Computed values

r²SCAN on HSE06 geometries run on cubic Y2O3 (Ia-3), Si_Y-N_O complex, charge +3, spin 1/2, on the Y site with 6 O at a mean 2.28 Å, about C1 symmetry, nucleus: Y with 6 O at 2.18 to 2.47 Å, 3.37 Å from the atom with the most spin (remark: the isotropic part lacks core polarization) finished: isotropic ⁸⁹Y hyperfine coupling a = -7.10 MHz, axial ⁸⁹Y hyperfine coupling b (A∥ = a + 2b) = -0.98 MHz